Calculations on polar Pca2₁ HfO2 containing Ba on 3.12% of cation sites together with compensating O-site vacancies on 1.56% of O sites ((111) film with ε_xx = ε_yy = +3% in the film plane, one Hf31BaO63 SQS supercell, homogeneous reversal, former spacer layers carrying the polarization afterwards and former polar layers acting as spacers) with HSE06 on r2SCAN+rVV10 geometries (remark: not checked against measurements; may be too low, as this method's own top may lie elsewhere) yield a barrier height for polarization switching of 21.2 meV per formula unit.